{"formula": "4H-Ge(10-10) slab", "case": "13.9 Å film, hydrogen-capped", "xc": "rev-vdW-DF2", "conduction band minimum below the vacuum level [eV]": 3.9}